Compound	Space group	System	Functional	Remark	Result
second transition state in the aqueous cleavage of the Si-N bond of Si(NH2)2(OH)-NHSiH3 (a cluster model of silicon nitride) by acetic acid	-	3 further explicit waters, etchant at 1 mol/L, associative path; at this point: H transfer	B3LYP-D4/C-PCM	-	Si(central)–N(leaving) bond length 1.732 Å; imag. freq. (abs. value) 731 cm-1
monoclinic HfO$_{2}$	P2$_{1}$/c	Ir interstitial defect, total magnetic moment 2 μB for q = +5 and 1 μB for q = +4	HISS	an unsure charge correction; the host itself traps this carrier about as well; this method missed its lab check	(5+/4+) transition level above the valence band 0.31 eV; (5+/4+) transition level below the conduction band 6.27 eV
purple plague (AuAl$_{2}$)	-	-	r²SCAN	not checked against measurements	contribution of open sheets to the total Fermi surface area 90 %; relative Fermi surface area of closed hole-like pockets 10 %
silicon-doped HfO$_{2}$ in the polar Pca2_1 phase, Si on 6.25% of cation sites	-	(111)-oriented film at -1% biaxial strain, single Hf$_{30}$Si$_{2}$O$_{64}$ special quasirandom structure	r²SCAN	not checked against measurements	calculated band-gap energy (counting any defect levels) 4.86 eV
Ru	P63/mmc	Ti-C pair (Ti on Ru's site and interstitial C), 96-site supercell	RPBE on rescaled r²SCAN geometries	not checked against measurements; only an order of magnitude, with no vibrational entropy	log10 of the equilibrium association constant K = [XY]/([X][Y]) in dilute solution at 100 °C (pair and free-solute concentrations per host atom) 6.7; log10 of the equilibrium association constant K = [XY]/([X][Y]) in dilute solution at 400 °C (pair and free-solute concentrations per host atom) 4.1
N on O's site in amorphous In-Ga-Zn oxide (In:Ga:Zn = 5:1:6)	-	charge -1, as a nitride ion, with N bonded to Ga at 1.87 Å, Zn at 1.99 Å, In at 2.08 Å, In at 2.19 Å	r²SCAN	a learned potential made the glass	maximum harmonic wavenumber ν̃_max of the defect atoms, host held fixed 667 cm-1; AIM charge q(N) of that atom -1.58 e
Ti substituted at the W position in non-crystalline WSi$_{2}$	-	average over sites	RPBE on r²SCAN geometries	not checked against measurements; a learned potential made the glass	substitution energy relative to bulk Ti and bulk W -0.96 eV
orthorhombic YF3	Pnma	Sn on Y's site	r²SCAN with HSE06 band edges	the host's gap may be too narrow; this method missed its lab check	(+/-) transition level above the valence band 4.97 eV; (+/-) transition level below the conduction band 5.29 eV
substitutional B at the Si site 3.3 Å below the Ni/Si-terminated NiSi(010) surface	-	unit cell with b < a < c	RPBE on rescaled rev-vdW-DF2 geometries	the same calculation in rev-vdW-DF2 missed its lab check on pure metals	ΔE$_{sub}$ (B from BH$_{3}$(g) − 3/2 H$_{2}$(g), Si to Si(s)) 0.42 eV; E$_{seg}$ (vs. equivalent site 5.0 Å deep, negative when this site is preferred) 0.05 eV
interstitial H in amorphous In-Ga-Zn oxide (In:Ga:Zn = 1:2:1)	-	mean over O sites bonded to 2 In + 1 Ga	r²SCAN	a learned potential made the glass; not checked against measurements	ΔE relative to the O-site average, q = +1 -0.08 eV
reaction Hf(Cp)* → Hf* + (Cp)* on Hf/N-terminated HfN(100)	-	-	rev-vdW-DF2	this method missed its lab check; the program warned about an electronic state; the saddle has no imaginary mode on a rigid slab; close to its periodic image, so may depend on the cell's size; a much lower path may exist	activation energy (E$_{a}$) relative to the adsorbed reactant state 1.62 eV
OH-covered amorphous SiO$_{2}$ (4.1 nm⁻²)	-	etch step (*O)Si(OH)3 + H2O(g) → *OH + Si(OH)4(g) (H2O breaking the last Si-O back bond, with a neighbouring group of the surface as the proton's relay; once the site has reacted with 1 H2O), Si site with initial Si–O bond lengths of 1.61, 1.62, 1.63 and 1.64 Å, cell area 1.45 nm²	transition-state theory on r²SCAN+rVV10	this method missed its lab check on barriers; one patch of a glass that a learned potential made; one site of one small amorphous model; the products lie above the transition state; the surface is metastable, as it has a lower form	log10 of the rate per empty site in s⁻¹ for gas-phase reactant at 1 Torr crossing the barrier at 25 °C -8.4; log10 of the rate per empty site in s⁻¹ for gas-phase reactant at 1 Torr crossing the barrier at 250 °C -4.4; log10 of the rate per empty site in s⁻¹ for gas-phase reactant at 1 Torr crossing the barrier at 600 °C -2.1; log10(k/s⁻¹) from the adsorbed state at 25 °C -7.6; log10(k/s⁻¹) from the adsorbed state at 250 °C 0.7; log10(k/s⁻¹) from the adsorbed state at 600 °C 5.0